Simulation summary

crystal & symmetry & system & method & remark & result \\
\hline
Rh$_2$PtCuAl$_8$ & #21 & $\mathrm{Co_{Cu}}$, 1 out of 4 & r2SCAN & doubtful: the cells may differ in a second way, such as a distortion that only some of them made, so their differences needn't come from the stated change & density of states within about 0.4 eV of the Fermi level 0.344 states/eV per atom \\
orthorhombic perovskite SrNbO$_3$ & - & - & TM & doubtful: it includes the strain energy of another functional's geometry & energy of formation -2.96 eV per atom \\